formula & space group & system & theory & result \\
\hline
orthorhombic Ti$_{4}$Al(121) surface & Imma, no. 74 & - & DFT-r2SCAN & work function 3.99 eV \\
rhombohedral ScAlO$_{3}$ & R3c, no. 161 & - & DFT-HSE06 & computed least direct gap 6.80 eV \\
TlY2CuSe4 & Cmcm & - & DFT-HSE06 & energy of formation -1.52 eV/atom \\
tetragonal Ti$_{2}$VPd & P4/mmm, no. 123 & - & DFT-r2SCAN & net moment 0.00 μB/atom \\
orthorhombic Sc$_{5}$Pd$_{4}$Si$_{6}$(012) surface & Immm, no. 71 & - & r2SCAN+rVV10 & work function 3.96 eV \\
orthorhombic Sc$_{2}$S$_{3}$ & Fddd, no. 70 & - & r2SCAN+rVV10 & bulk modulus 64 GPa \\
cubic Ti$_{4}$Co$_{7}$Si$_{6}$ & Im$\bar{3}$m, no. 229 & - & DFT-r2SCAN & energy of formation -0.66 eV/atom \\
MnFeGa & P63/mmc & double counting: fixed, bands: r2scan, kelvin: 600 & r2SCAN+DMFT at 600 K with a fixed double counting & resistivity's change with a tenth of the assumed scattering rate 7 %; paramagnet's power factor at 600 K by DMFT 0.4 μW/(cm K²); paramagnet's electronic thermal conductivity at 600 K by DMFT 9.2 W/(m K) \\
triclinic PbBiVO$_{5}$ & P$\bar{1}$, no. 2 & - & DFT-HSE06 & volume 17.0 Å³/atom \\
rhombohedral ordered CdSe$_{0.2}$S$_{0.8}$ & R3m, no. 160 & - & G0W0@r2SCAN, with spin-orbit coupling where it matters, averaged at 300 K, over all directions & mean electron mass by G0W0 0.165 mₑ \\
tetragonal AgHg$_{2}$InTe$_{4}$ & I$\bar{4}$2m, no. 121 & - & HSE06+D3 & computed band gap 0.58 eV \\
Li8Cd3 & R-3m & - & phonons alone in r2SCAN, at 300 K & mean free path of electrons at 300 K in r2SCAN, with any correction for spin-orbit coupling 6.1 nm; phonon-limited resistivity at 300 K 20.00 μΩ cm \\